Simulation summary

compound & space group & system & functional & remark & result \\
\hline
pair of neutral La and Hf atoms in vacuum & - & lowest-energy spin-unrestricted solution found & scalar-relativistic ωB97M-V & unlike r2SCAN's & net number of unpaired spins (0.7 Å apart) 3 \\
breaking of the In-As bond in a cluster model of InAs, InCl$_{2}$(H$_{2}$O)-AsH$_{2}$, on reaction with HCl in the aqueous phase & - & 1 M pre-complexed etchant, +3 explicit H2O, new metal-ligand bond forms first & PBE0-D3(BJ)/SMD//B3LYP-D4 & this method missed its lab check; the change with temperature is unreliable; the metal has fewer neighbors than in many solids, so may react far more easily than its film; the metal may hold too few waters; ωB97M-V's barriers on metals are below measured ones & log10 of the Eyring rate per bond in s⁻¹ (80 °C, 1 mol/L of preassociated etchant) 5.9 \\
monoclinic ordered Hf$_{0.5}$Zr$_{0.5}$O$_{2}$ & Pc & substitutional Sb impurity at the Hf site ($\mathrm{Sb_{Hf}}$), polar orthorhombic phase, Hf and Zr in alternate (001) planes, charge -2, spin 1/2, about C1 symmetry, nucleus: Zr with 7 O at 2.13 to 2.35 Å, with the most spin & r2SCAN on HSE06 geometries & hardly checked against measurements for such a metal; this charge is never the stable one; a lower, rearranged state exists; much of the isotropic part may be the PAW potential's error; the isotropic part is numerically unsure by about 3 MHz; the orbital term is left out, and may be large; the isotropic part lacks core polarization; in a test radical the isotropic part was over 25% off the all-electron value & isotropic ⁹¹Zr hyperfine coupling a 38.0 MHz \\
amorphous oxide with a metal composition of In:Ga:Zn = 2:1:3 & - & In atom (neighbours O at 2.09, 2.20, 2.24, 2.27 and 2.31 Å; nearest metal Zn at 2.96 Å; 1.83 Å from the defect) at an O vacancy holding one H (charge 0; as H on metal; the missing O was bonded to 2 In, 1 Ga and 1 Zn; nearest metals In at 1.7 Å, In at 1.8 Å, Ga at 2.5 Å, Zn at 2.6 Å and Zn at 3.2 Å) & HSE06 on r2SCAN geometries & not checked against measurements; a learned potential made the glass; this method's Ga and In couplings were 30 to 70% too small in two measured radicals; the isotropic part lacks core polarization; this form is never the stable one in HSE06 & isotropic ¹¹⁵In hyperfine coupling 1534 MHz; principal ¹¹⁵In hyperfine value (smallest in size) 1466 MHz; principal ¹¹⁵In hyperfine value (middle in size) 1470 MHz; principal ¹¹⁵In hyperfine value (largest in size) 1666 MHz \\
0.25 ML O(hcp)/Ru(0001) in the (2×2) phase & - & reaction MoF6 → MoF5* + F*, A = 1.01 nm², P = 10 Pa & transition-state theory on r2SCAN+rVV10 & this method missed its lab check on sticking probabilities & Arrhenius activation energy of the reaction from the adsorbed state (250 °C) 0.05 eV; log10 of the prefactor of the reaction from the adsorbed state in s⁻¹ (250 °C) 12.4; log10 of the rate constant of the reaction from the adsorbed state in s⁻¹ (250 °C) 11.9; log10 of the forward rate per site in s⁻¹, ignoring the reverse reaction (250 °C) 4.2 \\
monoclinic hafnium oxide & P2$_{1}$/c & interstitial Ag atom ($\mathrm{Ag_{i}}$), total spin moment of 1 μB in the 0 charge state and 0 μB in the -1 charge state & r2SCAN & one charge is never the lowest (negative U); the host also self-traps holes; such barriers missed their lab check, and real ones can be far lower & classical capture barrier from the configuration-coordinate curves (hole capture at charge -1) 2.04 eV; Marcus capture barrier (hole capture at charge -1) 1.50 eV \\
reaction Ni(iPr-amd)2(g) + 2 SiH3CH3(g) → NiSi2(s) + 2 CH3CH(CH3)NCCH2(g) + 2 CH3CN(g) + 2 C2H2(g) + 9 H2(g) & - & iPr-amd: N,N'-diisopropylacetamidinate & rev-vdW-DF2 & this method missed its lab check, putting depositions too far uphill & electronic reaction energy 11.22 eV; reaction free energy with each gas at 1 bar (200 °C) 1.33 eV; reaction free energy with each gas at 1 bar (300 °C) -0.35 eV; reaction free energy with each gas at 1 bar (400 °C) -2.05 eV \\
AlH(CH$_{3}$)F adsorbed on the Al-terminated RuAl(100) surface & - & - & rev-vdW-DF2 & - & zero-point energy change on adsorption 0.06 eV; net Bader charge on the adsorbate -0.42 e; work function change on adsorption (one adsorbate per 1.07 nm²) 0.33 eV; highest harmonic wavenumber of the adsorbate 2999 cm-1 \\
Zn in place of one Ni atom 1.7 Å below the Ni/Si-terminated NiSi(111) surface & - & axes b < a < c & RPBE on rescaled rev-vdW-DF2 geometries & the same calculation in rev-vdW-DF2 missed its lab check on pure metals; metastable, as the impurity lies lower away from the site & substitution energy (Zn taken from solid Zn, Ni returned to ferromagnetic solid Ni) 1.69 eV; segregation energy (from the like site 4.0 Å deep, negative if this site is favored) -0.29 eV \\
Ir adatom on fcc Ir(111) & - & larger surface supercell with 150 sites in total, non-reconstructed & PBEsol & not checked against measurements & formation energy (against the bulk) 2.05 eV \\
gas-phase reaction e + Ni(NH$_{2}$)$_{2}$ → NH$_{2}$⁺ + Ni(NH$_{2}$) + 2e & - & - & r2SCAN-D4//ωB97X-D3(BJ) & not checked against measurements & thermochemical threshold energy at 0 K 14.50 eV \\
RP-type layered perovskite Ca$_{3}$Hf$_{2}$O$_{7}$ & - & (001) film at -2% biaxial strain, space group Cmc21, the ideal Ruddlesden-Popper cell's axes a ≤ b & r2SCAN+rVV10 & not checked against measurements & lattice constant a 3.923 Å; lattice constant b 3.923 Å; lattice constant c 20.097 Å; volume per formula unit 154.64 Å³; mean bond angle at the anions that join octahedra 146.0 degrees \\
pair of neutral Na and Cl atoms in vacuum & - & lowest state identified, atoms colliding head-on, vs. initial relative kinetic energy & scalar-relativistic PBE0 & not checked against measurements & distance of closest approach (at 1 eV) 1.648 Å; distance of closest approach (at 3 eV) 1.570 Å; distance of closest approach (at 10 eV) 1.394 Å; distance of closest approach (at 30 eV) 1.121 Å; distance of closest approach (at 100 eV) 0.811 Å; distance of closest approach (at 300 eV) 0.595 Å \\
electron-impact ion-pair formation from gas-phase FNO giving NF⁺ and O⁻ & - & - & r2SCAN-D4//ωB97X-D3(BJ) & not checked against measurements & thermochemical threshold energy at 0 K 16.71 eV \\
c-silicon & - & F–O complex ($\mathrm{F_{i}}$–$\mathrm{O_{i}}$), charge 0, spin 1/2, about Cs symmetry, nucleus: Si with 4 Si at 2.33 to 2.36 Å, 5.45 Å from the atom with the most spin & r2SCAN on HSE06 geometries & this charge is never the stable one; the isotropic part lacks core polarization & isotropic ²⁹Si hyperfine coupling a -20.6 MHz; axial ²⁹Si hyperfine coupling b (A∥ = a + 2b) -0.84 MHz \\
the reaction Rh(cod)Cp(g) + 1/2 CH3CH(CH3)OH(g) → Rh(s) + cod(g) + CpH(g) + 1/2 CH3C(CH3)O(g) & - & cod: 1,5-cyclooctadiene & r2SCAN+rVV10//rev-vdW-DF2 & this method missed its lab check, putting depositions too far uphill & electronic reaction energy 0.79 eV; reaction free energy with each gas at 1 bar (200 °C) -0.24 eV; reaction free energy with each gas at 1 bar (300 °C) -0.44 eV; reaction free energy with each gas at 1 bar (400 °C) -0.63 eV \\
an O vacancy near the interface of orthorhombic Hf0.5Zr0.5O2(100) on amorphous SiO2 & - & 5.0 Å into the amorphous SiO2 from interface 1, total charge 0, reaction: Si-Si + H2O → Si-OH + H-Si & HISS & one path at one site in one model; may include a change elsewhere in the stack; the products have a lower arrangement; not checked against measurements & reverse barrier 2.67 eV \\
orthorhombic LuNiSi$_{2}$ & Cmcm & b > c > a & r2SCAN & - & lattice constant a 3.862 Å; lattice constant b 16.457 Å; lattice constant c 3.880 Å \\
4H-SiC & P63mc & N on C's site next to a vacancy of C, 4H polytype, charge +1, on the C site with 4 Si at 1.89 Å and the C site with 4 Si at 1.88 to 1.90 Å & r2SCAN & such values missed their lab check; the frozen core may make Si's shifts 10 to 20% too large & initial-state Si 2p binding-energy shift from the perfect crystal (one atom 3.3 Å from the defect's centre, the higher in value of 2 sorts there) 0.91 eV \\
hcp Ru(0001) / D513 Cu2Al3(11-20) junction & - & sequence from the lowest layer up, 11:2 near-coincidence of surface cells, strains within 2%, 1° rotation between one crystal's close-packed rows and the next's & PBEsol + Landauer transport & the same calculation in r2SCAN missed its lab check on sharp joins of pure metals; an idealized interface & specific resistance 3.21 fΩ m²; mean electron reflection probability (incident from the lower Ru) 86.4 %; mean electron reflection probability (incident from the upper Cu2Al3) 60.6 %; Landauer conductance per area 0.2286 ×10¹⁵ S/m² \\
dissociative ionization of gas-phase InClBr by electron impact to give InBr⁺ + Cl + 2e⁻ & - & - & ωB97M-V//ωB97X-D3(BJ) & not checked against measurements & thermochemical threshold energy at 0 K 11.15 eV \\
AlMe2Cl adsorbed on α-cristobalite SiO2(101) with 4.9 OCH3 per nm² & - & coverage 0.61 per nm², reacted: split into AlCH3Cl (on O) and C2H6 (with CH3 from the surface, unbound), 1 Al-C bond opened & HSE06-D3//r2SCAN+rVV10 & not checked against measurements; counts from the monomer, though the vapour can be largely dimers; other products may be lower & reactive adsorption energy from the gas (negative if exothermic) -3.24 eV \\
F-modified alpha-Al$_{2}$O$_{3}$(0001) carrying 15.3 bridging F per nm², after each of 4.4 O per nm² was replaced by 2 F & - & reaction O(surface) + F2(g) → 2 F(surface) + 1/2 O2(g), lateral cell area of 1.37 nm² & r2SCAN+rVV10 & not checked against measurements; a rebuilt layer, which a real surface needn't reach & mean reaction energy (from zero up to this coverage) -3.91 eV \\
H at an interstitial site in amorphous In-Ga oxide (In:Ga = 1:5 at. ratio) & - & 180-atom model no. 5, E$_{F}$ = E$_{CBM}$, chemical potential from ½H$_{2}$ & HISS & a learned potential made the glass; not checked against measurements; includes a lasting rearrangement of the glass & formation energy at the most stable site (charge -1, as a hydroxyl beside two trapped electrons) -0.05 eV \\